Computed values

| crystal | space group | functional | result |
|---|---|---|---|
| orthorhombic Hf3Nb2B6 | Cmmm, No. 65 | r2SCAN meta-GGA | 5d-projected electron count per Hf site in the occupied bands 3.0; centre of gravity of the occupied Hf 5d states with respect to the Fermi energy -2.89 eV; 4d-projected electron count per Nb site in the occupied bands 4.1; centre of gravity of the occupied Nb 4d states with respect to the Fermi energy -2.54 eV; 2p-projected electron count per B site in the occupied bands 2.5; centre of gravity of the occupied B 2p states with respect to the Fermi energy -4.05 eV |
| rhombohedral Co3AuSi6 | R-3m, No. 166 | r2SCAN meta-GGA | 3d-projected electron count per Co site in the occupied bands 8.1; centre of gravity of the occupied Co 3d states with respect to the Fermi energy -2.18 eV; 5d-projected electron count per Au site in the occupied bands 9.6; centre of gravity of the occupied Au 5d states with respect to the Fermi energy -4.91 eV; 3p-projected electron count per Si site in the occupied bands 2.8; centre of gravity of the occupied Si 3p states with respect to the Fermi energy -4.41 eV |
| tetragonal Ca5Cu2Ag | I4/mcm, No. 140 | r2SCAN meta-GGA | 3d-projected electron count per Cu site in the occupied bands 9.9; centre of gravity of the occupied Cu 3d states with respect to the Fermi energy -3.04 eV; 4d-projected electron count per Ag site in the occupied bands 9.9; centre of gravity of the occupied Ag 4d states with respect to the Fermi energy -4.90 eV |
| tetragonal CePdCuGe2 | I-4m2, No. 119 | r2SCAN meta-GGA | 5d-projected electron count per Ce site in the occupied bands 2.2; centre of gravity of the occupied Ce 5d states with respect to the Fermi energy -2.54 eV; 4f-projected electron count per Ce site in the occupied bands 1.1; centre of gravity of the occupied Ce 4f states with respect to the Fermi energy -0.43 eV; 4d-projected electron count per Pd site in the occupied bands 9.3; centre of gravity of the occupied Pd 4d states with respect to the Fermi energy -3.54 eV |
| celestine (SrSO4) | Pnma | r2SCAN meta-GGA | 3p-projected electron count per S site in the occupied bands 1.2; mean energy of the filled sulfur 3p states measured from the valence band edge -5.90 eV; 2p-projected electron count per O site in the occupied bands 4.9; mean energy of the filled oxygen 2p states measured from the valence band edge -2.63 eV |
| BiPO4 | P21/m | r2SCAN meta-GGA | 6s-projected electron count per Bi site in the occupied bands 1.9; mean energy of the filled bismuth 6s states measured from the valence band edge -7.78 eV; 6p-projected electron count per Bi site in the occupied bands 1.2; mean energy of the filled bismuth 6p states measured from the valence band edge -4.30 eV; 3p-projected electron count per P site in the occupied bands 1.0; mean energy of the filled phosphorus 3p states measured from the valence band edge -5.04 eV |
| PdAsSe | P21/c | r2SCAN meta-GGA | 4d-projected electron count per Pd site in the occupied bands 9.0; centre of gravity of the occupied Pd 4d states with respect to the Fermi energy -3.83 eV; 4s-projected electron count per As site in the occupied bands 1.8; centre of gravity of the occupied As 4s states with respect to the Fermi energy -11.14 eV; 4p-projected electron count per As site in the occupied bands 3.2; centre of gravity of the occupied As 4p states with respect to the Fermi energy -4.05 eV |
| marcasite-type RuP2 | - | r2SCAN meta-GGA | 4d-projected electron count per Ru site in the occupied bands 7.3; mean energy of the filled ruthenium 4d states measured from the valence band edge -2.67 eV; 3p-projected electron count per P site in the occupied bands 3.3; mean energy of the filled phosphorus 3p states measured from the valence band edge -3.74 eV |
| C17H17BrO5 | P21 | r2SCAN+rVV10 | 2p-projected electron count per C site in the occupied bands 2.7; mean energy of the filled carbon 2p states measured from the valence band edge -4.82 eV; 1s-projected electron count per H site in the occupied bands 0.7; mean energy of the filled hydrogen 1s states measured from the valence band edge -5.14 eV; 2p-projected electron count per O site in the occupied bands 4.5; mean energy of the filled oxygen 2p states measured from the valence band edge -3.79 eV |
| orthorhombic KFeTiS3 | Cmcm, No. 63 | r2SCAN meta-GGA | 3p-projected electron count per K site in the occupied bands 6.0; mean energy of the filled potassium 3p states measured from the valence band edge -14.72 eV; 3d-projected electron count per Fe site in the occupied bands 6.5; mean energy of the filled iron 3d states measured from the valence band edge -3.56 eV; 3d-projected electron count per Ti site in the occupied bands 2.8; mean energy of the filled titanium 3d states measured from the valence band edge -2.78 eV |
| BaZn(SeO3)2 | P21/c | r2SCAN meta-GGA | 2p-projected electron count per O site in the occupied bands 5.0; mean energy of the filled oxygen 2p states measured from the valence band edge -2.50 eV |
| Ca7Rh20B14 | Fmmm | r2SCAN meta-GGA | 4d-projected electron count per Rh site in the occupied bands 8.3; centre of gravity of the occupied Rh 4d states with respect to the Fermi energy -3.25 eV; 2p-projected electron count per B site in the occupied bands 2.4; centre of gravity of the occupied B 2p states with respect to the Fermi energy -4.31 eV |